Simulation summary

With HISS, we obtain for the (110) surface of FeF2 in C2/m (12.0 Å film) (remark: not the ground state; doubtful: this k-mesh is coarse for a metal) a valence band maximum below the vacuum level of 6.43 eV. With DFT-PBEsol, we obtain for the (110) surface of PbBiO2Cl in Cmcm (5.1 Å film) a valence band maximum below the vacuum level of 5.43 eV. With DFT (r2SCAN), we obtain for the (111) surface of C in Fd-3m (6.2 Å film, hydrogen-capped) a valence band maximum below the vacuum level of 3.85 eV. Calculations on the (100) surface of ZnTa2O6 (zinc tantalum oxide) in Imm2 (11.3 Å film) with hybrid DFT (HSE06) yield a valence band maximum below the vacuum level of 7.87 eV.